Simulation summary

ordered In0.5Al0.5As0.5Sb0.5 (space group Cm, monoclinic), neutral vacant antimony site (site 1 of 4), 32 atoms per supercell | hybrid DFT (HSE06) | computed gap between filled and empty levels 0.000 eV
Pd3In2Sb, (110) thin film, film thickness ~12 Å, plane indexed on the ordered lattice, Tl replacing the outermost In atoms | hybrid DFT (HSE06) | density of states within about 0.2 eV of the Fermi level 0.362 states/eV per atom
RuP3 (space group P-1, triclinic) | DFT (r2SCAN) | lattice constant a 5.895 Å | lattice constant b 5.954 Å | lattice constant c 8.118 Å
PdNb2S4Se2 (space group C2/m, monoclinic), gold atom occupying a palladium lattice site, 1 out of 5 | HSE06+D3(BJ) | substitution energy 1.44 eV
SrCa4S5 (space group C2/m), (100) surface, 5.8 Å film | hybrid DFT (HSE06) | computed smallest direct gap 1.657 eV
hexagonal InGaO3 (space group P63/mmc, hexagonal) | DSH | computed widest gap near the Fermi level 4.299 eV | computed gap between filled and empty levels 4.299 eV; vs experiment: InGaO3 (β-Ga2O3 type, C2/m): band gap = 3.3 eV (approximate)
barium peroxide (space group Cmce, orthorhombic), fluorine atom occupying an oxygen lattice site (site 1 of 2), 1 out of 16 | PBEsol+D3 (remark: doubtful: it includes the strain energy of another functional's geometry) | substitution energy -1.81 eV
(100) Cs2NiBr5 surface (space group I4mm, tetragonal), 15.0 Å thin film | hybrid DFT (HSE06) (remark: doubtful: it includes the strain energy of another functional's geometry) | surface energy 0.09 J/m2
(010) SrAgZn2In surface (space group Imm2, orthorhombic), 8.7 Å thin film | DFT (r2SCAN) | mean distance to the nearest neighbour 2.743 Å | distance between the film's outermost nuclei 6.670 Å | shortest distance between two atoms 2.534 Å
post-perovskite magnesium metagermanate, ruthenium atom occupying a germanium lattice site, 1 out of 6 | HISS (remark: doubtful: differences from other cells or methods may come from unequal k-meshes, smearings or other settings) | largest spin moment on one atom 1.377 μB
HfTi4C2N3 (space group I4mm, tetragonal), zirconium atom occupying a hafnium lattice site, 1 out of 5 | hybrid DFT (HSE06) | density of states within about 0.4 eV of the Fermi level 0.238 states/eV per atom
Sc4TiAs5, (100) thin film, parent-cubic {310} orientation, with a thickness of about 8 Å | hybrid DFT (HSE06) | computed band gap 0.00 eV
Nb4W3 (space group Cm), (010) surface, 6.4 Å film | hybrid DFT (HSE06) | work function 3.88 eV
SrAu2SiSe4 (space group I222, orthorhombic), antimony atom occupying a selenium lattice site, 6.25% Sb doping | hybrid DFT (HSE06) | computed widest gap near the Fermi level 0.966 eV | computed gap between filled and empty levels 0.000 eV
TiTa2WN4 (space group P3m1, trigonal), lead atom occupying a tantalum lattice site (site 1 of 2), 1 out of 8 | DFT-LDA (remark: doubtful: it includes the strain energy of another functional's geometry) | substitution energy 7.47 eV
MgCd3Zn2O6 (space group R3, rhombohedral), lanthanum atom occupying a magnesium lattice site, 1 out of 4 | MACE-MPA-0 (machine-learned potential) | substitution energy -2.12 eV
Sr2Ir, (110) film, about 8 Å thick | DFT (PBEsol) | work function 2.86 eV
(001) rock-salt strontium sulfide surface, 14.9 Å thin film | DFT-LDA | electron affinity 2.48 eV
SnInS2Br (space group P21/m, monoclinic) | r2SCAN+rVV10 | lattice constant a 6.379 Å | lattice constant b 5.485 Å | lattice constant c 7.966 Å | density 4.525 g/cm³ | mean distance to the nearest neighbour 2.518 Å | β of the conventional cell 96.22 °
(100) Cu2Ru3O8 surface (space group C2/m, monoclinic), 9.4 Å thin film | MACE-MPA-0 (machine-learned potential) | surface energy 0.32 J/m2
(001) HfTiSi surface (space group P4/nmm, tetragonal), 14.5 Å thin film | r2SCAN+SOC | density of states within about 0.2 eV of the Fermi level 0.659 states/eV per atom
Ca2RhPt3Si4 (space group C222, orthorhombic), strontium atom occupying a calcium lattice site, 1 out of 6 | DFT (r2SCAN) | density of states within about 0.4 eV of the Fermi level 0.380 states/eV per atom
(110) ordered W1.5Mo0.5Cr surface (space group P4/mmm, tetragonal), 6.5 Å thin film | BLYP (remark: doubtful: it includes the strain energy of another functional's geometry) | surface energy 2.50 J/m2
Y2Rh4AlGe3 (space group P-4m2, tetragonal) | DFT (PBEsol) | bulk modulus 152 GPa
Cu3Al (space group Pmmn, orthorhombic), gold atom occupying an aluminum lattice site, 1 out of 8 | hybrid DFT (HSE06) | density of states within about 0.4 eV of the Fermi level 0.248 states/eV per atom
ZnO2 (space group Pa-3), Fe substituting for Zn, 6.25% Fe | AK13 (remark: doubtful: the run may have ended in a false, metastable or unconverged electronic or spin state) | net spin moment of the cell 2 μB | largest spin moment on one atom 2.081 μB
MgAu5Cu4 (space group P4/mmm, tetragonal), neutral vacant copper site (next to 8 Au and 6 Cu), 40-atom host supercell, chemical potentials taken from the elemental phases | r2SCAN+SOC (remark: doubtful: it includes the strain energy of another functional's geometry) | defect formation energy 0.58 eV
(100) SrMg2O3 surface (space group Immm, orthorhombic), 5.0 Å thin film | DFT (PBEsol) | electron affinity 2.57 eV
ordered InTe0.25S0.75 (space group Pm, monoclinic), germanium atom occupying an indium lattice site (site 3 of 4), 6.25% Ge doping | DFT (r2SCAN) | lattice constant a 4.862 Å | lattice constant b 4.065 Å | lattice constant c 10.95 Å | mean distance from the doped site to its 4 nearest neighbours 2.713 Å | change in volume per atom -0.964 %
BaPtSi3 (space group I4mm, tetragonal) | PET-OMAD-S (machine-learned potential) | volume 19.2 Å³/atom
ordered Zr0.5Ti2.5Fe2Cu (space group I4/mmm, tetragonal) | DFT (r2SCAN) | volume 13.7 Å³/atom
D024 ZrPd3 (space group P63/mmc), (0001) surface, 6.9 Å film | PET-OMAD-S (machine-learned potential) | surface energy 1.73 J/m2